[GGA-PBEsol] HfZrRh₂As₂ (space group P-4m2, tetragonal): elastic stiffness constant C13 = 133.4 GPa, elastic stiffness constant C33 = 228.8 GPa, elastic stiffness constant C44 = 73.93 GPa, νH = 0.333, aggregate compressional wave velocity VP = 5.105 km s⁻¹, transverse sound velocity vt of the polycrystalline aggregate = 2.554 km s⁻¹